First-principles data

V2Mn3CoSi2 in R3m; r2SCAN; rigidity modulus 165 GPa; tensile modulus 411 GPa; Poisson coefficient 0.25; mass density 7.23 g cm⁻³; bulk modulus 271 GPa; AU 0.00
Cu5Mg4Te3O18 in C2/c; r2SCAN+U; number of 3d electrons per copper atom in filled states 9.2; copper 3d band centre (filled states only, valence band top at zero) -3.48 eV; number of 5s electrons per tellurium atom in filled states 0.7; tellurium 5s band centre (filled states only, valence band top at zero) -10.08 eV; number of 5p electrons per tellurium atom in filled states 1.2; tellurium 5p band centre (filled states only, valence band top at zero) -6.05 eV